Calculated properties

compound & space group & functional & volume [Å³/atom] \\
\hline
Tm$_2$SeS$_2$ & #5 & r2SCAN meta-GGA & 25.2 \\